PBE predicts that the (010) facet of titanium monosilicide (Cmmm) (4.1 Å thick film) has a vacuum work function of 3.62 eV.

PBEsol+D3(BJ) gives neutral P_Al (4-fold site) in Al2NP (R3m) (28-atom host supercell, chemical potentials taken from the elemental phases) (remark: doubtful: it includes the strain energy of another functional's geometry) a formation energy E_f of 1.62 eV.

HSE06@PBE predicts that the (11-20) facet of In3P2As (P3m1) (4.2 Å thick film) has an electron affinity (EA) of 3.33 eV.

PBE predicts that the (111) facet of L12 Fe3Ni (Pm-3m) (4.0 Å thick film) (remark: doubtful: it includes the strain energy of another functional's geometry) has a surface energy γ of 2.10 J m⁻².

PBE gives Y3TaO7 (Cmcm) a lattice parameter a of 7.454 Å, a b of 10.55 Å and a c-axis lattice parameter of 7.511 Å.

r2SCAN gives P substituting for S (site 3 of 4) in WMo3S4Te4 (P3m1) (1 in 16) (remark: doubtful: it includes the strain energy of another functional's geometry) a substitution energy of 1.35 eV.

LDA gives WMoTe4 (Pmn2_1) a D(E) averaged from about 0.4 eV below to about 0.4 eV above EF of 0.341 states/eV per atom.

PET-MAD-S 1.6 (machine-learned potential) predicts that Pd4Si3Ge (Pm) has a GH of 60.29 GPa, an E_VRH of 158.1 GPa, a highest Γ-point phonon frequency of the simulation cell of 356.6 cm^-1, an energy of mixing ΔE_mix (reference states: PdSi and PdGe, both in space group Pnma) of 8.506 meV atom⁻¹, a VRH Poisson's ratio of 0.311 and a longitudinal sound speed in the polycrystalline material of 5.245 km s⁻¹.